DFT results

r²SCAN run on Co5Ga3Sn2 (Cmcm, No. 63) finished: Co 3d orbital occupancy per atom = 7.9, DOS-weighted average of E − EF over occupied Co 3d states = -2.00 eV, Ga 4s orbital occupancy per atom = 1.2, DOS-weighted average of E − EF over occupied Ga 4s states = -6.83 eV, Ga 4p orbital occupancy per atom = 2.3, DOS-weighted average of E − EF over occupied Ga 4p states = -3.88 eV
r²SCAN run on BaCaCu2As2 (P-3m1, No. 164) finished: Ba 5p orbital occupancy per atom = 6.0, DOS-weighted average of E − EF over occupied Ba 5p states = -14.11 eV, Cu 3d orbital occupancy per atom = 9.8, DOS-weighted average of E − EF over occupied Cu 3d states = -3.27 eV, As 4s orbital occupancy per atom = 1.7, DOS-weighted average of E − EF over occupied As 4s states = -11.19 eV
r²SCAN+rVV10 run on C12H12N2 (P-1, No. 2) finished: C 2p orbital occupancy per atom = 2.8, VBM-referenced center of mass of the occupied C 2p partial DOS = -5.17 eV, H 1s orbital occupancy per atom = 0.7, VBM-referenced center of mass of the occupied H 1s partial DOS = -6.17 eV, N 2p orbital occupancy per atom = 3.7, VBM-referenced center of mass of the occupied N 2p partial DOS = -4.52 eV
r²SCAN+U run on InCrF6 (R-3, No. 148) finished: In 5s orbital occupancy per atom = 0.4, VBM-referenced center of mass of the occupied In 5s partial DOS = -6.46 eV, In 5p orbital occupancy per atom = 0.5, VBM-referenced center of mass of the occupied In 5p partial DOS = -4.68 eV, Cr 3d orbital occupancy per atom = 3.8, VBM-referenced center of mass of the occupied Cr 3d partial DOS = -1.97 eV
r²SCAN+rVV10 run on Cs3Cd2SnCl9 (P-3m1, No. 164) finished: Sn 5p orbital occupancy per atom = 1.4, Cl 3p orbital occupancy per atom = 5.7, VBM-referenced center of mass of the occupied Cl 3p partial DOS = -2.83 eV
r²SCAN+rVV10 run on RbSbOSe (Cc, No. 9) finished: O 2p orbital occupancy per atom = 5.0, VBM-referenced center of mass of the occupied O 2p partial DOS = -3.66 eV, Se 4p orbital occupancy per atom = 4.8, VBM-referenced center of mass of the occupied Se 4p partial DOS = -1.17 eV
r²SCAN+rVV10 run on C12H32Br2CuO10 (P-1, No. 2) finished: O 2p orbital occupancy per atom = 4.7, VBM-referenced center of mass of the occupied O 2p partial DOS = -4.53 eV, Br 4p orbital occupancy per atom = 5.6, VBM-referenced center of mass of the occupied Br 4p partial DOS = -1.14 eV
r²SCAN+rVV10 run on ordered CdTe0.8Se0.2 (P3m1, No. 156) finished: Se 4p orbital occupancy per atom = 5.2, VBM-referenced center of mass of the occupied Se 4p partial DOS = -2.46 eV
r²SCAN run on TaBe12 (I4/mmm, No. 139) finished: Ta 5d orbital occupancy per atom = 3.9, DOS-weighted average of E − EF over occupied Ta 5d states = -2.63 eV
r²SCAN+U run on La4Cu3MoO12 (P21/m, No. 11) finished: La 5d orbital occupancy per atom = 1.1, VBM-referenced center of mass of the occupied La 5d partial DOS = -2.61 eV, La 4f orbital occupancy per atom = 0.2, VBM-referenced center of mass of the occupied La 4f partial DOS = -1.41 eV, Cu 3d orbital occupancy per atom = 9.2, VBM-referenced center of mass of the occupied Cu 3d partial DOS = -3.30 eV
r²SCAN run on Ba2Au3Ga4Sb (P-4m2, No. 115) finished: Ga 4p orbital occupancy per atom = 2.4, DOS-weighted average of E − EF over occupied Ga 4p states = -3.01 eV, Sb 5s orbital occupancy per atom = 1.6, DOS-weighted average of E − EF over occupied Sb 5s states = -9.51 eV, Sb 5p orbital occupancy per atom = 3.5, DOS-weighted average of E − EF over occupied Sb 5p states = -3.65 eV
r²SCAN+rVV10 run on La5BiSb4 (Immm, No. 71) finished: La 5d orbital occupancy per atom = 1.9, La 4f orbital occupancy per atom = 0.2, DOS-weighted average of E − EF over occupied La 4f states = -1.14 eV, Bi 6s orbital occupancy per atom = 1.6, DOS-weighted average of E − EF over occupied Bi 6s states = -10.12 eV, Bi 6p orbital occupancy per atom = 3.7